Calculated properties

C (space group Fd-3m), Sc on C's site, charge +1, no free-carrier scattering | r²SCAN + T-matrix and Boltzmann transport (remark: this method missed its lab check on dopants that give free carriers; rough, as its electronic state depends on the k-points) | lattice contribution to the thermal conductivity at 300 K with 1 × 10¹⁷ defects per cm³: 2320 W/(m·K) | lattice thermal conductivity at 300 K for a defect concentration of 1 × 10¹⁸ cm⁻³: 2140 W/(m·K) | κ$_{ph}$ (T = 300 K, n$_{def}$ = 1 × 10¹⁹ cm⁻³): 1390 W/(m·K) | κ$_{ph}$ (T = 300 K, N$_{def}$ = 1 × 10²⁰ cm⁻³): 465 W/(m·K)